DFT results

formula	symmetry	system	functional	remark	result
shorted Al₀.₆₇Sc₀.₃₃N thin-film capacitor (wurtzite structure, (0001) orientation) with ZrB₂(0001) electrodes terminated by boron	-	film thickness: 8 cation planes, alloy order: zigzag minority-cation chains, electrodes: AlB₂-type ZrB₂ strained to the film, interfaces: abrupt, single domain	TASK on r²SCAN+rVV10 geometries	the same calculation in HSE06 missed its lab check	conduction-band offset from the electrode Fermi level (P away from the interface) 1.57 eV; electron Schottky barrier height with polarization pointing toward the interface 2.77 eV; hole barrier Φh at the interface with negative bound polarization charge 2.58 eV; hole injection barrier at the electrode to which the polarization points 1.38 eV
first intermediate in the aqueous cleavage of the Si-O bond of Si(OH)3-OZr(OH)3 (a cluster model of a silicate of Zr) by HF2⁻	-	3 further explicit waters, etchant at 1 mol/L, associative path; at this point: adduct	B3LYP-D4/C-PCM	-	r(Si–O_leaving) 1.658 angstrom; new Si–F bond length 1.764 angstrom; new bond–leaving group bond angle 91 deg
amorphous Si3N4 with 4.3 NH2 and 4.3 NH per nm², carrying the product of Ru(tmm)(CO)3 → Ru(tmm)(CO)2* + CO	-	H2 adsorbed, 1.16 nm² slab cell, gas phase at 10 Pa	transition-state theory on rev-vdW-DF2//r²SCAN+rVV10	not checked against measurements; one patch of a glass that a learned potential made; the slab has a lower form	log10 θ_mol,eq (fractional, non-reactive) at 250 °C -7.9
intermediate in the aqueous cleavage of the Si-H bond of Si(GeH3)(SiH3)(OH)-H (a cluster model of SiGe) by HF	-	3 further explicit waters, etchant at 1 mol/L, associative path; at this point: adduct	ωB97M-V/SMD//B3LYP-D4	-	Wiberg bond index (WBI) for the Si-H bond to the departing group 0.87; intrinsic atomic orbital partial charge on the central silicon atom 0.97 e; q_IAO(leaving H) -0.19 e; bond order (Wiberg) of the new Si–F linkage 0.38
V₃CP	Cmcm	structure optimized with r2SCAN, axes chosen so that b > c > a	LAK + Boltzmann transport with a constant mean free path	not checked against measurements	orbital MR (B ⊥ I, Bλ = 100 T nm, three-axis average) 1.8 %; orbital MR (B ⊥ I, Bλ = 1000 T nm, three-axis average) 43 %; longitudinal Lorentz-force magnetoresistance Δρ/ρ0 (three-axis mean, B × mean free path = 100 T nm) 0.83 %; longitudinal Lorentz-force magnetoresistance Δρ/ρ0 (three-axis mean, B × mean free path = 1000 T nm) 17 %
bare RuAl(110)	-	surface Al atom (bonded to 6 Ru and 3 Al, and to Cl of the adsorbate; level with the adsorbate-free surface's top heavy atom) beside reacted WOCl4 (split into Cl3OW (on Al and Ru) and Cl (on Al and Ru)), coverage 1.00 per nm²	RPBE ΔSCF on r²SCAN+rVV10 geometries	its lab check passed, but had no case like this; other products may be lower	aluminum 2p3/2 core-electron binding energy shift (ΔCEBE) from the same level in the substrate 0.56 eV
thermal ALD of Mo on Mo(110) from MoF6, then NH3, then H2	-	doses: 10 Pa for 2 s then 100 Pa for 10 s then 100 Pa for 10 s, with 5 s purges	a mean-field microkinetic model on rev-vdW-DF2 (worse than guessing on published processes)	this model missed its lab check; no growth of Mo, with solid MoN favoured; that may be false, as this functional puts deposition too far uphill	net Mo GPC at 100 °C 0.00 atoms/nm²; net Mo GPC at 200 °C 0.00 atoms/nm²
Mo(PF₃)₂ adsorbed on Si-terminated t-MoSi₂(112)	-	-	RPBE//rev-vdW-DF2	the same calculation in rev-vdW-DF2 missed its lab check	reaction energy to form it from solid molybdenum and gaseous HF, PH₃ and H₂ -3.73 eV
freestanding (111)-oriented Hf₀.₅Zr₀.₅O₂ thin film 5 cation layers thick, cut from the ferroelectric orthorhombic Pca2_1 phase	-	polar axis: c, ordering: alternate Hf and Zr planes, adsorbate loading per face: 1 HCl per 45 Å²	r²SCAN+rVV10	not checked against measurements	energy of the parent bulk crystal relative to the bulk monoclinic (P21/c) phase 38.7 meV per cation
clean Cu₂O(111)	-	ordered monolayer of the alcohol C4H10O (R-OH → RO* + H*, R = butyl, H* on a surface anion)	optB88-vdW on rev-vdW-DF2 geometries	not checked against measurements; a non-stoichiometric surface may be more stable; a small difference, which magnifies errors; at one density or more, not every molecule is bonded to the surface; at one density or more, protons moved, so the layer isn't quite the equation's product; at one density or more, includes a rearrangement of the surface	ΔE_rxn per additional molecule for a coverage change from 3.23 to 4.84 nm⁻² (exothermic if negative) -1.1 eV
gaseous Hf(NiPr2)4	-	-	PBE0-D3(BJ)	-	shortest Hf-N bond length (center to ligand) 2.059 angstrom; longest center-to-ligand Hf-N distance 2.071 angstrom; q_IAO of the central Hf 1.34 e; net atomic charge of the central hafnium atom by Bader partitioning 2.46 e
the gas-phase dissociation In(O)H → InO + H	-	-	B2GP-PLYP-D3(BJ)//ωB97X-D3(BJ)	not checked against measurements	bond dissociation energy at 0 K 2.51 eV